Simulation summary

Calculations on NbWS2Te2 [P-6m2, hexagonal] (+2.25% shear deformation between [11-20] and [0001]) with r2SCAN+rVV10 yield a DOS within ~0.2 eV of E_F of 0.775 states/eV per atom, a strain energy per atom of 0.555 meV per atom and a shear stress σ_s of 0.338 GPa.

Calculations on layered LiCoO2 [R-3m, rhombohedral] (-1.5% equibiaxial strain in (11-20)) with GLLB-SC (remark: doubtful) yield an orientationally averaged effective hole mass (harmonic average) of 3.722 m₀.

With PET-OMAD-S (machine-learned potential), we obtain for ScAlN2 [R3m, rhombohedral] an E_f of -1.50 eV per atom.

Calculations on Mn2NiAuPb2 [R3m, rhombohedral] with LAK yield a total magnetic moment per atom of 1.35 Bohr magnetons per atom.